MACE-MPA-0 (machine-learned potential) predicts that a (010)-oriented surface of Ni4InSb (Cmcm, #63) (8.7 Å slab) has a surface energy per unit area of 1.1 J/m2.
SevenNet-l3i5 (machine-learned potential) predicts that the (10-10) surface of ZrV2 (P63/mmc) (8.9 Å film) has a surface energy per unit area of 1.8 J/m2.
SCAN+rVV10 predicts that a (001)-oriented surface of UWC2 (Pnma, #62) (16.5 Å slab) (remark: doubtful: it includes the strain energy of another functional's geometry) has a surface energy per unit area of 3.5 J/m2.
HSE06 hybrid DFT predicts that a (100)-oriented surface of ZrMoO4 (Cmmm, #65) (6.7 Å slab) (remark: doubtful: it includes the strain energy of another functional's geometry) has a surface energy per unit area of 0.8 J/m2.
PET-OMat-S (machine-learned potential) gives the (11-20) surface of IrCo2Ag (R-3m) (5.3 Å film) a surface energy per unit area of 1.8 J/m2.
MACE-MPA-0 (machine-learned potential) gives a (110)-oriented surface of Ag3CuAl3 (I4mm, #107) (10.5 Å slab) a surface energy per unit area of 0.9 J/m2.
r2SCAN+SOC gives a (100)-oriented surface of ZrRuAl (Cmcm, #63) (4.1 Å slab) (remark: doubtful: it includes the strain energy of another functional's geometry) a surface energy per unit area of 2.1 J/m2.
r2SCAN meta-GGA predicts that a (11-20)-oriented surface of InVSe2 (P-6m2, #187) (4.9 Å slab) has a surface energy per unit area of 0.7 J/m2.